PBEsol predicts that otavite (CdCO3) (R-3c) (+4.5% biaxial strain in the (0001) plane) has a strain normal to the (0001) plane of -6.477 %.
PBE+D3(BJ) predicts that Mo4SSe7 (P3m1) (biaxially strained by +1% in the (0001) plane) has a strain normal to the (0001) plane of -0.388 %.
r2SCAN+D3(BJ) gives ZrSnSSe3 (P3m1) (+1.2% biaxial strain in the (0001) plane) a strain normal to the (0001) plane of -0.720 %.
PBE+D3(BJ) predicts that magnesium diiodide (MgI2) (R-3m) (biaxially strained by -1.5% in the (0001) plane) has a strain normal to the (0001) plane of 0.791 %.
PBE predicts that InGaPSb (P3m1) (biaxially strained by -1.2% in the (0001) plane) has a strain normal to the (0001) plane of 0.508 %.
PBEsol gives ScIn2AlO6 (R3) (biaxially strained by -1.2% in the (0001) plane) a strain normal to the (0001) plane of 1.124 %.
PBEsol predicts that NiCoO2 (R-3m) (+2.25% biaxial strain in the (0001) plane) has a strain normal to the (0001) plane of -1.262 %.
PBEsol gives GaAlN2 (P3m1) (+2% biaxial strain in the (0001) plane) a strain normal to the (0001) plane of -1.037 %.
rev-vdW-DF2 gives MnBi2Te4 (R-3m) (-3% biaxial strain in the (0001) plane) a strain normal to the (0001) plane of 3.102 %.
PBEsol predicts that Sn3SeTe2 (P-3m1) (biaxially strained by -0.75% in the (0001) plane) has a strain normal to the (0001) plane of 0.784 %.
PBE+D3(BJ) predicts that MoReSn2S8 (P3m1) (biaxially strained by +3% in the (0001) plane) has a strain normal to the (0001) plane of -1.197 %.
PBE predicts that In4Al4P4Sb3As (R3m) (biaxially strained by +0.5% in the (0001) plane) has a strain normal to the (0001) plane of -0.258 %.